First-principles data

Task: estimate the r2SCAN + SOC result for hole carriers in tetragonal Zn2PtO4 [P4_322, no. 95] (remark: The holes are so heavy that they may hop rather than move in bands, which the calculation assumes).
Answer: absolute Seebeck coefficient S(T = 300 K) at doping level N = 1e+18 cm⁻³ 677 μV/K, absolute Seebeck coefficient S(T = 300 K) at doping level N = 1e+19 cm⁻³ 479 μV/K, absolute Seebeck coefficient S(T = 300 K) at doping level N = 1e+20 cm⁻³ 285 μV/K and absolute Seebeck coefficient S(T = 300 K) at doping level N = 1e+21 cm⁻³ 118 μV/K

Q: What does HSE06 hybrid DFT give for conduction electrons in monoclinic DyTiO3Cl [C2/m, no. 12] (remark: The electrons are so heavy that they may hop rather than move in bands, which the calculation assumes)?
A: The absolute Seebeck coefficient S(T = 300 K) at doping level N = 1e+18 cm⁻³ is -721 μV/K, the absolute Seebeck coefficient S(T = 300 K) at doping level N = 1e+19 cm⁻³ is -522 μV/K, the absolute Seebeck coefficient S(T = 300 K) at doping level N = 1e+20 cm⁻³ is -324 μV/K and the absolute Seebeck coefficient S(T = 300 K) at doping level N = 1e+21 cm⁻³ is -130 μV/K.

Q: What does HSE06 + SOC give for holes in ZnInAlO4 [Cmcm]?
A: The absolute Seebeck coefficient S(T = 300 K) at doping level N = 1e+18 cm⁻³ is 610 μV/K, the absolute Seebeck coefficient S(T = 300 K) at doping level N = 1e+19 cm⁻³ is 412 μV/K, the absolute Seebeck coefficient S(T = 300 K) at doping level N = 1e+20 cm⁻³ is 223 μV/K and the absolute Seebeck coefficient S(T = 300 K) at doping level N = 1e+21 cm⁻³ is 88 μV/K.

Task: estimate the HSE06 + SOC result for hole carriers in tetragonal SrZnAsF [P4/nmm, no. 129].
Answer: absolute Seebeck coefficient S(T = 300 K) at doping level N = 1e+18 cm⁻³ 510 μV/K, absolute Seebeck coefficient S(T = 300 K) at doping level N = 1e+19 cm⁻³ 316 μV/K, absolute Seebeck coefficient S(T = 300 K) at doping level N = 1e+20 cm⁻³ 157 μV/K and absolute Seebeck coefficient S(T = 300 K) at doping level N = 1e+21 cm⁻³ 52 μV/K

Q: What does HSE06 + SOC give for hole carriers in tetragonal CaTe2 [I4/mcm, no. 140]?
A: The absolute Seebeck coefficient S(T = 300 K) at doping level N = 1e+18 cm⁻³ is 374 μV/K, the absolute Seebeck coefficient S(T = 300 K) at doping level N = 1e+19 cm⁻³ is 186 μV/K and the absolute Seebeck coefficient S(T = 300 K) at doping level N = 1e+20 cm⁻³ is 57 μV/K.

Q: What does r2SCAN + SOC give for hole carriers in hexagonal TmAgSn [P6_3mc, no. 186] (remark: The undoped crystal's own electrons and holes change the coefficient by 10 μV/K or more up to 10²⁰ per cm³ at 300 K, up to 10²¹ at 600 K and up to 10²¹ at 900 K, and the second set's often at heavier doping and lower temperature too. Those values, of which some even have their sign reversed, hang on the overlap, and on giving electrons and holes the same relaxation time. r2SCAN can close a real gap. In the DFT code and without spin-orbit coupling, HSE06 gives these bands no gap)?
A: The absolute Seebeck coefficient S(T = 300 K) at doping level N = 1e+18 cm⁻³ is -14 μV/K, the absolute Seebeck coefficient S(T = 300 K) at doping level N = 1e+19 cm⁻³ is -14 μV/K, the absolute Seebeck coefficient S(T = 300 K) at doping level N = 1e+20 cm⁻³ is -14 μV/K and the absolute Seebeck coefficient S(T = 300 K) at doping level N = 1e+21 cm⁻³ is 5 μV/K.

Q: What does HSE06 + SOC give for hole carriers in monoclinic CsTa(PO4)2 [C2/m, no. 12] (remark: The holes are so heavy that they may hop rather than move in bands, which the calculation assumes)?
A: The absolute Seebeck coefficient S(T = 300 K) at doping level N = 1e+18 cm⁻³ is 712 μV/K, the absolute Seebeck coefficient S(T = 300 K) at doping level N = 1e+19 cm⁻³ is 514 μV/K, the absolute Seebeck coefficient S(T = 300 K) at doping level N = 1e+20 cm⁻³ is 316 μV/K and the absolute Seebeck coefficient S(T = 300 K) at doping level N = 1e+21 cm⁻³ is 121 μV/K.

Task: estimate the r2SCAN + SOC result for conduction electrons in cubic silica (SiO2) [Fd-3m, no. 227].
Answer: absolute Seebeck coefficient S(T = 300 K) at doping level N = 1e+18 cm⁻³ -429 μV/K, absolute Seebeck coefficient S(T = 300 K) at doping level N = 1e+19 cm⁻³ -236 μV/K and absolute Seebeck coefficient S(T = 300 K) at doping level N = 1e+20 cm⁻³ -81 μV/K

Task: estimate the r2SCAN + SOC result for conduction electrons in orthorhombic SrNiC2 [Amm2, no. 38] (remark: The undoped crystal's own electrons and holes change the coefficient by 10 μV/K or more up to 10¹⁹ per cm³ at 300 K, up to 10²⁰ at 600 K and up to 10²⁰ at 900 K, and the second set's often at heavier doping and lower temperature too. Those values hang on the gap, and on giving electrons and holes the same relaxation time. r2SCAN usually makes a gap too narrow. HSE06 gives these bands a gap of 0.51 eV).
Answer: absolute Seebeck coefficient S(T = 300 K) at doping level N = 1e+18 cm⁻³ -70 μV/K, absolute Seebeck coefficient S(T = 300 K) at doping level N = 1e+19 cm⁻³ -261 μV/K, absolute Seebeck coefficient S(T = 300 K) at doping level N = 1e+20 cm⁻³ -205 μV/K and absolute Seebeck coefficient S(T = 300 K) at doping level N = 1e+21 cm⁻³ -72 μV/K

Task: estimate the HSE06 + SOC result for hole carriers in trigonal LaAgZnAs2 [P3m1, no. 156].
Answer: absolute Seebeck coefficient S(T = 300 K) at doping level N = 1e+18 cm⁻³ 310 μV/K, absolute Seebeck coefficient S(T = 300 K) at doping level N = 1e+19 cm⁻³ 152 μV/K, absolute Seebeck coefficient S(T = 300 K) at doping level N = 1e+20 cm⁻³ 70 μV/K and absolute Seebeck coefficient S(T = 300 K) at doping level N = 1e+21 cm⁻³ 38 μV/K

Task: estimate the HSE06 + SOC result for hole carriers in tetragonal CdZnTe2 [I-42d, no. 122].
Answer: absolute Seebeck coefficient S(T = 300 K) at doping level N = 1e+18 cm⁻³ 457 μV/K, absolute Seebeck coefficient S(T = 300 K) at doping level N = 1e+19 cm⁻³ 264 μV/K, absolute Seebeck coefficient S(T = 300 K) at doping level N = 1e+20 cm⁻³ 102 μV/K and absolute Seebeck coefficient S(T = 300 K) at doping level N = 1e+21 cm⁻³ 28 μV/K

Q: What does r2SCAN + SOC give for conduction electrons in monoclinic copper aluminum ditelluride (CuAlTe2) [Pm, no. 6] (remark: The undoped crystal's own electrons and holes change the coefficient by 10 μV/K or more up to 10¹⁸ per cm³ at 900 K, and the second set's often at heavier doping and lower temperature too. Those values hang on the gap, and on giving electrons and holes the same relaxation time. r2SCAN usually makes a gap too narrow. HSE06 gives these bands a gap of 1.30 eV)?
A: The absolute Seebeck coefficient S(T = 300 K) at doping level N = 1e+18 cm⁻³ is -466 μV/K, the absolute Seebeck coefficient S(T = 300 K) at doping level N = 1e+19 cm⁻³ is -273 μV/K, the absolute Seebeck coefficient S(T = 300 K) at doping level N = 1e+20 cm⁻³ is -110 μV/K and the absolute Seebeck coefficient S(T = 300 K) at doping level N = 1e+21 cm⁻³ is -37 μV/K.

Q: What does r2SCAN + SOC give for conduction electrons in tetragonal Mg3PN [P4/mbm, no. 127]?
A: The absolute Seebeck coefficient S(T = 300 K) at doping level N = 1e+18 cm⁻³ is -426 μV/K, the absolute Seebeck coefficient S(T = 300 K) at doping level N = 1e+19 cm⁻³ is -236 μV/K, the absolute Seebeck coefficient S(T = 300 K) at doping level N = 1e+20 cm⁻³ is -86 μV/K and the absolute Seebeck coefficient S(T = 300 K) at doping level N = 1e+21 cm⁻³ is -32 μV/K.

Task: estimate the HSE06 + SOC result for hole carriers in tetragonal Cd4BeTe5 [I-4, no. 82].
Answer: absolute Seebeck coefficient S(T = 300 K) at doping level N = 1e+18 cm⁻³ 465 μV/K, absolute Seebeck coefficient S(T = 300 K) at doping level N = 1e+19 cm⁻³ 271 μV/K, absolute Seebeck coefficient S(T = 300 K) at doping level N = 1e+20 cm⁻³ 106 μV/K and absolute Seebeck coefficient S(T = 300 K) at doping level N = 1e+21 cm⁻³ 31 μV/K

Task: estimate the r2SCAN + SOC result for holes in MgSi2B12 [Pnma].
Answer: absolute Seebeck coefficient S(T = 300 K) at doping level N = 1e+18 cm⁻³ 642 μV/K, absolute Seebeck coefficient S(T = 300 K) at doping level N = 1e+19 cm⁻³ 443 μV/K, absolute Seebeck coefficient S(T = 300 K) at doping level N = 1e+20 cm⁻³ 244 μV/K and absolute Seebeck coefficient S(T = 300 K) at doping level N = 1e+21 cm⁻³ 62 μV/K

Task: estimate the r2SCAN + SOC result for conduction electrons in hexagonal TmMgGa [P-62m, no. 189] (remark: The undoped crystal's own electrons and holes change the coefficient by 10 μV/K or more up to 10²¹ per cm³ at 300 K, up to 10²¹ at 600 K and up to 10²¹ at 900 K, and the second set's often at heavier doping and lower temperature too. Those values hang on the overlap, and on giving electrons and holes the same relaxation time. r2SCAN can close a real gap. In the DFT code and without spin-orbit coupling, HSE06 gives these bands no gap).
Answer: absolute Seebeck coefficient S(T = 300 K) at doping level N = 1e+18 cm⁻³ -18 μV/K, absolute Seebeck coefficient S(T = 300 K) at doping level N = 1e+19 cm⁻³ -18 μV/K, absolute Seebeck coefficient S(T = 300 K) at doping level N = 1e+20 cm⁻³ -19 μV/K and absolute Seebeck coefficient S(T = 300 K) at doping level N = 1e+21 cm⁻³ -22 μV/K

Q: What does r2SCAN + SOC give for conduction electrons in tetragonal Ag5(PO4)Te [P4/nmm, no. 129] (remark: The undoped crystal's own electrons and holes change the coefficient by 10 μV/K or more up to 10¹⁸ per cm³ at 900 K, and the second set's often at heavier doping and lower temperature too. Those values hang on the gap, and on giving electrons and holes the same relaxation time. r2SCAN usually makes a gap too narrow. HSE06 gives these bands a gap of 1.37 eV)?
A: The absolute Seebeck coefficient S(T = 300 K) at doping level N = 1e+18 cm⁻³ is -335 μV/K, the absolute Seebeck coefficient S(T = 300 K) at doping level N = 1e+19 cm⁻³ is -156 μV/K and the absolute Seebeck coefficient S(T = 300 K) at doping level N = 1e+20 cm⁻³ is -48 μV/K.

Task: estimate the r2SCAN + SOC result for hole carriers in tetragonal Sr2Ca2Bi2Se [I4/mmm, no. 139] (remark: The undoped crystal's own electrons and holes change the coefficient by 10 μV/K or more up to 10¹⁸ per cm³ at 900 K, and the second set's often at heavier doping and lower temperature too. Those values hang on the gap, and on giving electrons and holes the same relaxation time. r2SCAN usually makes a gap too narrow. HSE06 gives these bands a gap of 0.48 eV).
Answer: absolute Seebeck coefficient S(T = 300 K) at doping level N = 1e+18 cm⁻³ 327 μV/K, absolute Seebeck coefficient S(T = 300 K) at doping level N = 1e+19 cm⁻³ 158 μV/K and absolute Seebeck coefficient S(T = 300 K) at doping level N = 1e+20 cm⁻³ 70 μV/K

Task: estimate the HSE06 + SOC result for conduction electrons in rhombohedral ZnAlAsSe [R3m, no. 160].
Answer: absolute Seebeck coefficient S(T = 300 K) at doping level N = 1e+18 cm⁻³ -248 μV/K, absolute Seebeck coefficient S(T = 300 K) at doping level N = 1e+19 cm⁻³ -90 μV/K and absolute Seebeck coefficient S(T = 300 K) at doping level N = 1e+20 cm⁻³ -57 μV/K

Q: What does r2SCAN + SOC give for conduction electrons in cubic LiRhO2?
A: The absolute Seebeck coefficient S(T = 300 K) at doping level N = 1e+18 cm⁻³ is -658 μV/K, the absolute Seebeck coefficient S(T = 300 K) at doping level N = 1e+19 cm⁻³ is -460 μV/K, the absolute Seebeck coefficient S(T = 300 K) at doping level N = 1e+20 cm⁻³ is -266 μV/K and the absolute Seebeck coefficient S(T = 300 K) at doping level N = 1e+21 cm⁻³ is -102 μV/K.

Q: What does r2SCAN + SOC give for hole carriers in orthorhombic calcium titanate?
A: The absolute Seebeck coefficient S(T = 300 K) at doping level N = 1e+18 cm⁻³ is 777 μV/K, the absolute Seebeck coefficient S(T = 300 K) at doping level N = 1e+19 cm⁻³ is 579 μV/K, the absolute Seebeck coefficient S(T = 300 K) at doping level N = 1e+20 cm⁻³ is 383 μV/K and the absolute Seebeck coefficient S(T = 300 K) at doping level N = 1e+21 cm⁻³ is 201 μV/K.

Task: estimate the r2SCAN + SOC result for electrons in In2Si2O7 [Fd-3m].
Answer: absolute Seebeck coefficient S(T = 300 K) at doping level N = 1e+18 cm⁻³ -342 μV/K, absolute Seebeck coefficient S(T = 300 K) at doping level N = 1e+19 cm⁻³ -159 μV/K and absolute Seebeck coefficient S(T = 300 K) at doping level N = 1e+20 cm⁻³ -44 μV/K

Task: estimate the r2SCAN + SOC result for hole carriers in trigonal CaZrTeO6 [P-31c, no. 163] (remark: The holes are so heavy that they may hop rather than move in bands, which the calculation assumes).
Answer: absolute Seebeck coefficient S(T = 300 K) at doping level N = 1e+18 cm⁻³ 823 μV/K, absolute Seebeck coefficient S(T = 300 K) at doping level N = 1e+19 cm⁻³ 625 μV/K, absolute Seebeck coefficient S(T = 300 K) at doping level N = 1e+20 cm⁻³ 426 μV/K and absolute Seebeck coefficient S(T = 300 K) at doping level N = 1e+21 cm⁻³ 229 μV/K

Q: What does HSE06 + SOC give for hole carriers in trigonal calcium hydroxide (Ca(OH)2) [P-3m1, no. 164]?
A: The absolute Seebeck coefficient S(T = 300 K) at doping level N = 1e+18 cm⁻³ is 686 μV/K, the absolute Seebeck coefficient S(T = 300 K) at doping level N = 1e+19 cm⁻³ is 488 μV/K, the absolute Seebeck coefficient S(T = 300 K) at doping level N = 1e+20 cm⁻³ is 294 μV/K and the absolute Seebeck coefficient S(T = 300 K) at doping level N = 1e+21 cm⁻³ is 120 μV/K.